Simulation summary

| compound | symmetry | system | functional | remark | result |
|---|---|---|---|---|---|
| ZrVCo | Imma, No. 74 | - | r2SCAN | - | DOS at E<sub>F</sub> 0.85 per eV per atom |
| La2RhPd3In2 | P3m1 | - | r2SCAN | - | ratio of absorption cross-section to particle volume for a small sphere suspended in water at wavelengths of 400 to 700 nm 23 μm²/μm³; ratio of absorption cross-section to particle volume for a small sphere suspended in water at wavelengths of 700 to 1350 nm 6.3 μm²/μm³ |
| Ag2K2S4U | C2/m, no. 12 | - | r2SCAN | - | electron effective mass for density of states calculations 3.8 m0; effective density of states in the conduction band at 300 K 1.8e+20 cm^-3; gap to the next-higher conduction band in the same spin channel 0.13 eV; ΔE from CBM to opposite-spin CBM 0.76 eV; hole eff. mass 2.4 m0; m<sub>dh</sub>* 2.7 m0 |
| CaMgCu<sub>2</sub> | R-3m, No. 166 | - | r2SCAN | - | enthalpy of formation -0.05 eV per atom |
| Tl3Fe2PaO6 | P-3m1 | - | r2SCAN+U | - | computed band gap 2.06 eV |
| Sc<sub>3</sub>CS<sub>2</sub> | C2/m, No. 12 | - | r2SCAN | - | ε′(633 nm) 6.6; imaginary part of the dielectric constant at a wavelength of 633 nm 1.9 |
| LaMg<sub>2</sub>PtGe | I4mm, No. 107 | - | r2SCAN | - | Pt–Ge nearest-neighbor distance 2.53 Å; Mg–Pt nearest-neighbor distance 2.69 Å; La–Ge nearest-neighbor distance 3.24 Å |
| Ba<sub>2</sub>AuSb<sub>3</sub> | Fmmm, No. 69 | - | r2SCAN+rVV10 | - | cell volume per atom 33.8 Å³ per atom |
| Au<sub>8</sub>Al<sub>2</sub>Bi | C2/m, No. 12 | - | r2SCAN | - | DOS(E<sub>F</sub>) (with SOC) 0.28 per eV per atom |
| Sn3Bi8 | P-1 | - | r2SCAN+rVV10 | - | number of electrons in occupied 5s states per Sn atom 1.6; occupied Sn 5s band center relative to the Fermi level -6.81 eV; number of electrons in occupied 5p states per Sn atom 2.4; occupied Sn 5p band center relative to the Fermi level -3.14 eV; number of electrons in occupied 6s states per Bi atom 1.9; occupied Bi 6s band center relative to the Fermi level -10.87 eV |
| SrLaN<sub>4</sub> | C2, No. 5 | - | r2SCAN | - | C<sub>44</sub> 62.5 GPa; C<sub>55</sub> 48.3 GPa; C<sub>66</sub> 47.2 GPa; C<sub>15</sub> -29.5 GPa; C<sub>25</sub> 24.7 GPa; C<sub>35</sub> -4.0 GPa |
| Ga<sub>4</sub>Al<sub>3</sub> | C2/m, No. 12 | - | r2SCAN | - | Bader partial charge averaged over Ga sites -0.46 e; Bader partial charge averaged over Al sites 0.61 e |
| Rb2ReH9 | P-62m | - | r2SCAN shifted to the HSE06 gap | - | n<sub>∞</sub> 1.69; high-frequency dielectric constant 2.87; refractive index at 589 nm 1.72; zero-frequency electronic birefringence Δn(0) 0.006; birefringence (λ = 589 nm) 0.006; Abbe number (ν<sub>d</sub>) 39 |
| HfSbH | P-6m2 | 121Sb Mössbauer spectrum | r2SCAN | - | Sb Mössbauer shift δ (w.r.t. InSb) 1.68 mm/s; electric quadrupole interaction parameter eQV_zz for antimony -0.92 mm/s; EFG tensor eigenvalue V<sub>zz</sub> for Sb 2.10 ×10²¹ V/m²; antimony electric field gradient (EFG) asymmetry parameter 0.00 |
| TbAl | Pbcm, No. 57 | - | r2SCAN | - | cell volume per atom 23.4 Å³ per atom |
| RaPa<sub>2</sub>S<sub>6</sub> | P-31m, No. 162 | - | r2SCAN+rVV10 | - | enthalpy of formation -1.93 eV per atom |
| ordered K<sub>0.5</sub>Na<sub>0.5</sub>SH | C2/m, No. 12 | - | r2SCAN+rVV10 | - | H–S nearest-neighbor distance 1.35 Å; Na–S nearest-neighbor distance 2.98 Å; K–S nearest-neighbor distance 3.19 Å |
| Na<sub>3</sub>AgF<sub>7</sub> | Cm, No. 8 | - | r2SCAN | - | Néel temperature 10 K; mean-field critical temperature 15 K; T<sub>CW</sub> -12 K; magnon bandwidth 8.9 meV; fastest spin-wave speed 4.5 km s⁻¹; lowest magnon velocity 1.7 km s⁻¹ |
| Nb<sub>6</sub>Rh<sub>5</sub>Ir | Immm, No. 71 | - | r2SCAN | - | Bader partial charge averaged over Nb sites 1.07 e; Bader partial charge averaged over Rh sites -1.00 e; Bader partial charge averaged over Ir sites -1.40 e |
| Cs2EuMgSb2 | P-4m2 | - | r2SCAN+rVV10 | - | energy above the hull (EAH) 10 meV per atom; cohesive energy of the solid 2.75 eV per atom; D<sub>calc</sub> 4.70 g/cm^3; E<sub>form</sub> (SOC) -0.854 eV per atom |
| BaCe<sub>2</sub>CuSe<sub>5</sub> | I4/mcm, No. 140 | - | r2SCAN+rVV10 | - | effective mass of electrons in the (001) plane 12 m0; electron mass parallel to the c-axis 16 m0 |
| Ni9Al2Te | P4/mmm | - | r2SCAN | - | computed band gap 0.00 eV |
| FrVO(PO<sub>4</sub>) | P2<sub>1</sub>2<sub>1</sub>2<sub>1</sub>, No. 19 | - | r2SCAN+U | - | energy above the hull (EAH) 0.0 meV per atom; D<sub>calc</sub> 4.45 g/cm^3; E<sub>form</sub> (SOC) -2.540 eV per atom |
| Sc<sub>2</sub>Ni<sub>3</sub>Si<sub>5</sub> | Ibam, No. 72 | - | r2SCAN | - | C<sub>44</sub> 94.4 GPa; C<sub>55</sub> 63.5 GPa; C<sub>66</sub> 87.5 GPa |
| ordered GeTe<sub>0.5</sub>Se<sub>0.5</sub> | Pmc2<sub>1</sub>, No. 26 | - | r2SCAN + spin-orbit coupling | - | valence-band spin splitting Δ<sub>v</sub> 220 meV; valence-band spin-splitting coefficient α 1.1 eV Å; conduction band spin-splitting energy 21 meV |
| GdCu<sub>2</sub>ScO<sub>2</sub>Se<sub>2</sub> | P4mm, No. 99 | - | HSE06 | - | computed band gap 2.11 eV |
| NbCo<sub>2</sub>Cu | P4/mmm, No. 123 | - | r2SCAN | - | magnitude of the Co quadrupole coupling constant 27.5 MHz; highest Co NQR frequency 5.89 MHz; EFG tensor eigenvalue V<sub>zz</sub> for Cu -0.02 ×10²¹ V/m² |
| V<sub>5</sub>MoAl<sub>2</sub> | I4/mmm, No. 139 | - | r2SCAN | - | magnetization M 0.00 μ_B/atom |
| CaCo(PO<sub>4</sub>)<sub>2</sub> | C2/m, No. 12 | - | r2SCAN+U | metallic, and in good metals electrons carry most of the heat | ratio of bulk to shear moduli (K/G) 1.69; longitudinal elastic wave velocity (v<sub>l</sub>) 5.81 km s⁻¹; transverse acoustic velocity 3.34 km s⁻¹; average acoustic velocity 3.71 km s⁻¹; Debye characteristic temperature 483 K; κ<sub>min</sub> 1.3 W/(m K) |
| Ba3Ag2Al7 | R-3m | - | r2SCAN | - | Ba-5d N(E<sub>F</sub>) per eV per Ba atom 0.50; Ag-4d N(E<sub>F</sub>) per eV per Ag atom 0.052; Al-3p N(E<sub>F</sub>) per eV per Al atom 0.39 |
| AlMoSbO<sub>6</sub> | P-31c, No. 163 | - | r2SCAN | - | conduction-band effective mass 9.90 m0 |
| CdFeCr4S8 | F-43m | - | r2SCAN | - | enthalpy of formation -0.97 eV per atom |